Task: estimate the optB88-vdW//rev-vdW-DF2 result for H2O* → OH* + H* on Ru(10-15) precovered with 2.2 tmm nm⁻² (1.35 nm² cell, tmm: trimethylenemethane) (remark: the same calculation in rev-vdW-DF2 missed its lab check on clean surfaces' barriers; the layer has a lower arrangement that the search missed; counts from the reactant's rearranged layer; the search may have missed a lower arrangement of the layer; any barrier to entering the layer is left out).
Answer: energy of the transition state relative to the gas-phase reactant 0.08 eV

Task: estimate the rev-vdW-DF2 result for the dissociation of adsorbed MoO2Cl2 into adsorbed MoOCl2 and O on CO-precovered Mo(110) (7.1 CO per nm²) (supercell area of 1.12 nm²) (remark: this method missed its lab check on clean surfaces' barriers).
Answer: energy of the transition state relative to the gas-phase reactant -3.37 eV and energy of the transition state less that on the clean surface, both relative to the gas 1.33 eV

Task: estimate the rev-vdW-DF2 result for the reaction CO* → C* + O* on Si-terminated TaSi2(10-12) precovered with 15.7 Si per nm² (1.53 nm² cell) (remark: this method missed its lab check on clean surfaces' barriers; the layer has a lower arrangement that the search missed; the saddle has no imaginary mode on a rigid slab; the surface itself rearranges; the layer is metastable).
Answer: energy of the transition state relative to the gas-phase reactant -0.32 eV and energy of the transition state less that on the clean surface, both relative to the gas 0.08 eV

Task: estimate the r2SCAN+rVV10//rev-vdW-DF2 result for the cleavage of adsorbed SiH3N(CH3)2 to adsorbed SiH2N(CH3)2 plus adsorbed H on Ru/Si-terminated CsCl-type RuSi(110) precovered to 4.1 N(CH3)2 per nm² (supercell area of 0.97 nm²) (remark: the same calculation in rev-vdW-DF2 missed its lab check on clean surfaces' barriers; the surface itself rearranges; the layer rearranges into a higher form than its reference, and a lower one may exist; an earlier saddle may be higher).
Answer: energy of the transition state relative to the gas-phase reactant -0.88 eV and energy of the transition state less that on the clean surface, both relative to the gas 1.27 eV

Q: What does optB88-vdW//rev-vdW-DF2 give for the reaction Al(N(CH3)2)3* → Al(N(CH3)2)2* + N(CH3)2* on Al/Ni-terminated NiAl(110) precovered with 1.2 iPr-dad per nm² (1.64 nm² cell, iPr-dad: 1,4-diisopropyl-1,4-diazabutadiene) (remark: the same calculation in rev-vdW-DF2 missed its lab check on clean surfaces' barriers; any barrier to entering the layer is left out)?
A: The energy of the transition state relative to the gas-phase reactant is -1.32 eV.

Q: What does r2SCAN+rVV10//rev-vdW-DF2 give for Co(CO)3(NO)(ads) → Co(CO)3(ads) + NO(ads) on CoAl(110) (Al/Co termination, Al precoverage 14.3 nm⁻²) (supercell area of 0.91 nm²) (remark: the same calculation in rev-vdW-DF2 missed its lab check on clean surfaces' barriers; the surface itself rearranges; only an estimate, as no saddle converged; the slab's lower magnetic state isn't used)?
A: The energy of the transition state relative to the gas-phase reactant is -2.74 eV.

Q: What does r2SCAN+rVV10//rev-vdW-DF2 give for Si2Cl6* → 2 SiCl3* on Si-terminated Mo3Si(110) with 3.0 PF3/nm² preadsorbed (supercell area of 1.35 nm²) (remark: the same calculation in rev-vdW-DF2 missed its lab check on clean surfaces' barriers; the layer rearranges into a higher form than its reference, and a lower one may exist; any barrier to entering the layer is left out; only an estimate, as no saddle converged)?
A: The energy of the transition state relative to the gas-phase reactant is 0.32 eV.

Task: estimate the rev-vdW-DF2 result for the step Al(N(CH3)2)2(EtCp)* ⟶ Al(N(CH3)2)2* + (EtCp)* over Al-terminated Ni2Al3(10-11) (remark: this method missed its lab check).
Answer: energy of the transition state relative to the gas-phase reactant -2.90 eV

Task: estimate the optB88-vdW//rev-vdW-DF2 result for cleavage of SiHCl3* into SiHCl2* and Cl* on CoSi(100) with Co/Si termination and 1.9 preadsorbed Cp per nm² (supercell area of 1.56 nm²) (remark: the same calculation in rev-vdW-DF2 missed its lab check on clean surfaces' barriers; any barrier to entering the layer is left out; DFT didn't follow the whole path).
Answer: energy of the transition state relative to the gas-phase reactant -0.47 eV

Task: estimate the rev-vdW-DF2 result for the reaction Rh(acac)(cod)* → Rh(CH3C(O)CHC(CH2)O)(cod)* + H* on Rh(111) precovered with 5.1 O per nm² (1.57 nm² cell, acac: acetylacetonate, cod: 1,5-cyclooctadiene) (remark: this method missed its lab check on clean surfaces' barriers; any barrier to entering the layer is left out).
Answer: energy of the transition state relative to the gas-phase reactant -1.32 eV

Q: What does r2SCAN+rVV10//rev-vdW-DF2 give for the reaction Ir(cod)(Cp)* → Ir(cod)* + (Cp)* on Ir(111) precovered with 7.4 O per nm² (1.61 nm² cell, cod: 1,5-cyclooctadiene) (remark: the same calculation in rev-vdW-DF2 missed its lab check on clean surfaces' barriers; any barrier to entering the layer is left out; DFT didn't follow the whole path)?
A: The energy of the transition state relative to the gas-phase reactant is 0.04 eV.

Q: What does RPBE//rev-vdW-DF2 give for the reaction Al(N(CH3)2)3* → Al(N(CH3)2)2* + N(CH3)2* on Al-terminated θ-CuAl2(001) precovered with 1.1 iPr-amd per nm² (1.83 nm² cell, iPr-amd: N,N'-diisopropylacetamidinate)?
A: The energy of the transition state relative to the gas-phase reactant is 0.89 eV and the energy of the transition state less that on the clean surface, both relative to the gas is 1.37 eV.